| Crystal | Space group | System | Theory | Remark | Result |
|---|---|---|---|---|---|
| monoclinic hafnium oxide | P21/c, No. 14 | interstitial iridium (Ir_{i}), net spin 0 μB at charge +3 and 1 μB at charge +2 | HSE06 | a lower electronic state was found; such barriers missed their lab check, and real ones can be far lower | Marcus barrier for electron capture in charge state +3 0.28 eV |
| β-silicon nitride | - | nitrogen-site arsenic (As_{N}), on the N site with 3 Si neighbours at a mean 1.73 Å, net spin 0 μB at charge +2 and 1 μB at charge +1 | HSE06 | one charge is never the lowest (negative U); such barriers missed their lab check, and real ones can be far lower | Marcus barrier for electron capture in charge state +2 1.04 eV; classical hole trapping barrier from configuration-coordinate potential energy curves, defect charge +1 before capture 0.12 eV; activation barrier for capture of a hole at charge +1, Marcus model 0.00 eV |